Computed values

r²SCAN+rVV10 predicts that a sheet of PbZnO2 [P4mm] (1 layer) (remark: doubtful) has a CBM depth below vacuum of 3.13 eV.
r²SCAN gives the (100) face of Cs1 Cu1 F3 [I4/mcm] (6.5 Å thin film) a specific surface energy of 0.29 J/m^2.